Computed values

A random distribution of Cl on the Si sublattice of TiSi$_{2}$ (titanium disilicide) [Fddd, #70] (defect-to-lattice-site ratio 11.9:100, corresponding to 18% of the silicon positions) was studied in DFT (PBEsol), where its typical spacing from one chlorine atom to the closest other chlorine atom equals 2.87 Å, its typical separation of Cl from its nearest Ti neighbour equals 2.45 Å, its typical separation of Cl from its nearest Si neighbour equals 2.71 Å, its typical spacing from one titanium atom to the closest other titanium atom equals 3.12 Å, its typical separation of Ti from its nearest Si neighbour equals 2.55 Å and its typical spacing from one silicon atom to the closest other silicon atom equals 2.46 Å.